Computed values

When neutral Al_Cu in PtNiCuAl3 (space group P4mm) (24-atom host supercell, chemical potentials taken from the elemental phases) is calculated with DFT-PBEsol, the formation energy is 1.17 eV.
When Cu3VSe3S (space group R3m) is calculated with DFT-PBEsol, the density is 5.190 g/cm³, the mean distance to the nearest neighbour is 2.275 Å, the lattice constant a is 7.654 Å, the lattice constant c is 9.658 Å, the mean distance from Se to its 4 nearest neighbours is 2.375 Å and the mean distance from S to its 4 nearest neighbours is 2.238 Å.